HSE06@PBE run on InTe, atomically thin sheet finished: calculated band gap = 2.28 eV
HSE06@PBE run on Pb3CdTe2Se2 (No. 8), superlattice with a 1 + 1 repeat finished: calculated band gap = 0.98 eV